HgWS2 [P-6m2] (compare: mixture) was studied in PBEsol against the same mixture relaxed again, where its ΔE vs. competing-phase mixture (PBEsol) equals 22 meV atom⁻¹.

Ga3O4 [C2/m] (compare: mixture) was studied in PBEsol against the same mixture, where its ΔE vs. competing-phase mixture (PBEsol) equals 11 meV atom⁻¹.

Sc2Mg6N [P-3m1] (compare: mixture) was studied in PBEsol against the same mixture relaxed again, where its ΔE vs. competing-phase mixture (PBEsol) equals 5 meV atom⁻¹.

Within PBEsol against the same mixture, Ni3InGa2 [P6/mmm] (compare: mixture) is found to have a ΔE vs. competing-phase mixture (PBEsol) of 6 meV atom⁻¹.

ZnAlSbTe [R3m] (compare: mixture) was studied in PBEsol against the same mixture relaxed again, where its ΔE vs. competing-phase mixture (PBEsol) equals 8 meV atom⁻¹.

CoScTe [F-43m] (compare: mixture) was studied in PBEsol against the same mixture relaxed again, where its ΔE vs. competing-phase mixture (PBEsol) equals -16 meV atom⁻¹.

Within PBEsol against the same mixture relaxed again, ordered In0.2Ga0.8N [I-4] (compare: mixture) is found to have a ΔE vs. competing-phase mixture (PBEsol) of 26 meV atom⁻¹.